According to r²SCAN, a Sn-for-Si substitution (Sn_Si) (next to 10 Mo) in WMo9Ge4Si2 (P1) (substitution level 1/4) has a N(E) within ~0.4 eV of E_F of 0.614 states/eV per atom. According to r²SCAN, RhCo7 (P-6m2) has a N(E) within ~0.4 eV of E_F of 0.846 states/eV per atom, a spin polarization ratio near the Fermi energy of -64.20 % and a largest local magnetic moment (spin contribution) of 1.935 μB.